Calculated properties

Within r2SCAN, MgZrN2 [I41/amd] is found to have a strongest Raman line above 50 cm⁻¹ of 534 cm⁻¹, a scattering efficiency of the strongest Raman line above 50 cm⁻¹ of 2663.5 10⁻⁹ per cm and steradian, a scattering efficiency of all the Raman lines above 50 cm⁻¹, longitudinal ones aside of 4200.2 10⁻⁹ per cm and steradian, a share of the strongest Raman line in the spectrum's area of 63 % and a highest vibration at Γ, without the longitudinal shift of 557 cm⁻¹.
Within r2SCAN, AsSe2 [C2] is found to have a strongest Raman line above 50 cm⁻¹ of 107 cm⁻¹, a scattering efficiency of the strongest Raman line above 50 cm⁻¹ of 5626.0 10⁻⁹ per cm and steradian, a scattering efficiency of all the Raman lines above 50 cm⁻¹, longitudinal ones aside of 37267.3 10⁻⁹ per cm and steradian, a share of the strongest Raman line in the spectrum's area of 15 % and a highest vibration at Γ, without the longitudinal shift of 282 cm⁻¹.